First-principles data

PBE+U gives Mn4O15Sn5Zr in Cmm2 a volume of 14 Å³/atom.
PET-OMat-S (machine-learned potential) predicts that ordered In0.5Ga0.5Sb in P3m1 (at a pressure of 0.5 GPa) has a volume of 33 Å³/atom.
GGA-PBE predicts that CdHg5Se6 in C2 has an energy of formation of -0.3 eV/atom.
GGA-PBEsol predicts that YSc3Sb4 in R-3m has a density of states within about 0.2 eV of the Fermi level of 0.180 states/eV per atom.
LAK predicts that MgZnSe2 in P-4m2 (+1% biaxial strain in the (100) plane) has a volume of 25 Å³/atom.
HSE predicts that hexagonal La2O3 ((0001) biaxial strain, ε = -0.8%) has a computed smallest direct gap of 5.403 eV. When La2O3 (C-form, Ia-3) is measured, the optical gap is 5.6 eV (film, onset of strong absorption, UV absorption edge).
GGA-PBE gives Sn2ZrTiO6 in Pmm2 (+3% uniaxial strain along [001]) a mean electron mass of 0.34 m_e.
GGA-PBEsol gives B2In2W in Imm2 a density of 9.381 g/cm³, a mean distance to the nearest neighbour of 2.105 Å, a lattice constant a of 3.275 Å, a lattice constant b of 8.634 Å, a lattice constant c of 5.448 Å and a mean distance from the In site to its 7 nearest neighbours of 2.782 Å.
GGA-PBEsol predicts that TiSiO4 in I-4 has a bulk modulus of 102 GPa.
MACE-MPA-0 (machine-learned potential) predicts that Al2NbS8Ta in C2 ((001) biaxial strain, ε = +3%) has an energy relative to the unstrained cell of 4.699 meV/atom and a mean in-plane stress, positive in tension of 0.859 GPa.
GGA-PBEsol gives B4Cr4FeMn in P4/m (keeping the Mo4MnFeB4 lattice) a density of states within about 0.2 eV of the Fermi level of 0.843 states/eV per atom, a spin polarisation near the Fermi level of 13.93 % and a largest spin moment on one atom of 1.977 μB.
revPBE+D3(BJ) predicts that CdInAlO4 in R3m has a hole mass (harmonic mean over directions) of 2.895 m_e.
LDA gives Li6NbO16Ta in C2 (remark: doubtful: it includes the strain energy of another functional's geometry) an energy of formation of -1.7 eV/atom.
GGA-PBEsol predicts that Ge9Si5 in R3m ((0001) biaxial strain, ε = +0.8%) has a strain normal to the (0001) plane of -0.306 %.
GGA-PBEsol predicts that GaN ((11-20) biaxial strain, ε = +1.6%) has a lowest optical phonon at the zone centre (negative if imaginary) of 135.8 cm⁻¹, a mean electronic relative permittivity of 6.057 and a long-wavelength refractive index (mean over directions) of 2.461. As measured, unstrained GaN (hexagonal, P63mc) has an electronic permittivity of 5.35 (298 K). As measured, unstrained GaN (wurtzite, P63mc) has a refractive index of 2.4 (at 555 nm, 300 K).
r²SCAN predicts that O2Si in C2221 ((100) biaxial strain, ε = -1.5%) has a longest distance from Si to its first shell of neighbours of 1.616 Å and a strain normal to the (100) plane of -0.725 %.